Calculated properties

Task: estimate the HSE06 on r2SCAN geometries result for hexagonal zinc oxide (space group No. 186) (wurtzite structure, under a constant hydrostatic pressure of 4 GPa, in tension along [2-1-10], other stresses relaxed, stress and strain counted from the hydrostatic state) (remark: on a coarse k-mesh that may miss the band edges).
Answer: band gap at the r2SCAN maximum stress 2.54 eV